{"formula": "Zr5GeN8", "sg": "I-4", "xc": "TM", "mean atomic volume [A^3/atom]": 11.0}